| crystal | space group | case | functional | result |
|---|---|---|---|---|
| monoclinic LaLuY2O6 | Pm | uniaxial strain ∥ [010]: -1% | r2SCAN | V/N 14.1 Å³/atom |
| CrSi3P3 | P21 | - | PBE | formation energy from the elements -0.14 eV per atom |